First-principles data

When LaSc(BO3)2 (P21) is calculated with DFT (r2SCAN), the K0 is 114 GPa.
We ran DFT (r2SCAN) on La3BiO3 (100) (Pnnm, #58) and found that its surface energy is 0.73 J/m^2.
When Cs3SiB11H2 (C2/m, #12) is calculated with r2SCAN+rVV10, the crystal density is 3.72 g/cm^3, the ΔE vs. competing phases is 43 meV/atom and the E_coh per atom is 4.93 eV atom⁻¹.
When CaNiGa (P63/mmc, #194) is calculated with DFT (r2SCAN), the mean atomic volume is 20.0 Å3/atom.